First-principles data

| Compound | Symmetry | System | Theory | Remark | Result |
|---|---|---|---|---|---|
| gas-phase dissociative electron attachment e⁻ + HfCl4(NCMe) → HfCl3(NCMe)⁻ + Cl | - | NCMe: acetonitrile | CCSD(T)//ωB97X-D3(BJ) | not checked against measurements | thermochemical threshold energy at 0 K 1.90 eV |
| IrCl3 + SiH2Cl2 → Ir(SiHCl2)Cl2 + HCl (silylation, gas phase) | - | - | ωB97X-D3(BJ) | - | reaction entropy at 298 K and 1 bar -20.9 J/(mol K); zero-point contribution to the reaction enthalpy -4.3 kJ/mol |
| bare (0001) surface of α-Al<sub>2</sub>O<sub>3</sub> | - | F atom (bonded to S; F-S 1.54 Å) of intact adsorbed SF4, at a coverage of 0.73/nm² | r2SCAN+rVV10 | partly dissociated, with a bond stretched by over 18%; at best metastable, as a reacted form is lower | height above the adsorbate-free surface's top heavy atom 2.1 Å |
| bare NiSi(010), in the setting Pnma, whose b is the shortest axis | - | Cl atom (bonded to Ta; Cl-Ta 2.27 Å) of intact adsorbed TaCl5, coverage 0.89 per nm² | PBEsol ΔSCF on r2SCAN+rVV10 geometries | not checked against measurements; the thin slab distorts; the surface is metastable, as it has a lower form; at best metastable, as a reacted form is lower | core-level Cl 2p3/2 binding-energy shift (relative to Cl bonded to Ta in gaseous TaCl5, a mean over 5 such atoms, after adding the adsorbate-free surface's work function) -2.28 eV |
| 4H-SiC | P63mc | B on C's site, on the quasi-cubic site of C, net spin 1 μB at charge 0 and 0 μB at charge -1 | DFT-r2SCAN | the carrier changes its orbital on the way; from an extrapolated curve; such barriers missed their lab check, and real ones can be far lower | classical capture barrier from the configuration-coordinate curves (hole capture at charge -1) 0.01 eV; Marcus capture barrier (hole capture at charge -1) 0.00 eV |
| amorphous Al<sub>2</sub>O<sub>3</sub>/amorphous InGaZn<sub>4</sub>O<sub>7</sub> heterostructure | - | Zn atom (bonded to 3 O at 1.95 to 2.15 Å and 1 C at 2.13 Å; bonded to the added C; 2.0 Å into the amorphous InGaZn4O7 from the interface) at C on O's site with added H (charge 0; spin moment 1 μB; 1.4 Å into the amorphous InGaZn4O7 from the interface) in a stack | PBEsol ΔSCF on HSE06 geometries | atoms' shifts narrowly missed their lab check; one small model of the interface; the mean of any spin-split line; includes a wider rearrangement of the stack; atoms move off their sites | core-level Zn 2p binding-energy shift (relative to the same atom without the defect) 0.10 eV |
| amorphous In-Ga-Zn-O (In:Ga:Zn = 1:3:6) | - | O atom (bonded to 1 In and 2 Ga; 2.80 Å from the defect) at interstitial H (charge -1; as a hydroxyl; nearest metals Zn at 2.4 Å, Zn at 2.4 Å, Ga at 2.6 Å, In at 2.7 Å and Ga at 3.0 Å) | HSE06 on r2SCAN geometries | such values missed their lab check; a learned potential made the glass; metals trap two of the electrons, and in HSE06 such forms are almost never as stable as charge +1; includes a lasting rearrangement of the glass | quadrupole coupling C_Q of ¹⁷O 5.38 MHz |
| complex of one oxygen vacancy and 2 hydrogen atoms near the interface of SiO<sub>2</sub> on the polar surfaces of GaN | - | amorphous SiO<sub>2</sub> on GaN(000-1) (N face), interface no. 2, 1.4 Å from the interface into the SiO<sub>2</sub> | DFT-HSE06 | one site in one model; the passivant doesn't stay bonded at the defect; the defect moves or rebonds away from this site; this method missed its lab check | isotropic Ga-69 hyperfine coupling of the atom with the most spin (charge state +3) 5835.9 MHz |